Computed values

When indium and tantalum co-doped tetragonal-phase Hf$_{0.5}$Zr$_{0.5}$O$_2$ (P42/nmc), at 3.12% and 3.12% of cation sites, respectively (σ = 0, single SQS configuration, Hf$_{15}$Zr$_{15}$InTaO$_{64}$) is calculated with r2SCAN+rVV10, the mean net Bader charge of In is 2.03 e, the mean net Bader charge of Hf is 2.74 e, the mean net Bader charge of Zr is 2.70 e, the mean net Bader charge of Ta is 3.02 e and the mean net Bader charge of O is -1.35 e.